Simulation summary

Compound; Space group; Functional; 300 K effective density of valence-band states N_V [per cm³]; E(VB) − E(VB−1) in the spin channel of the valence-band maximum [eV]; E_VBM − E_VBM(opposite spin) [eV]
CsPuBr5; P-1; r²SCAN+rVV10; 9.5e+19; 0.00; 0.25
rhombohedral Ag₂MgMn₂O₆; #148; r²SCAN+U; 2.9e+20; 0.19; 0.23
LiFeCr4O8; F-43m; r²SCAN+U; 2.2e+20; 0.21; 0.33
monoclinic Na₂MgCo₃O₈; #12; r²SCAN+U; 3.8e+20; 0.06; 0.02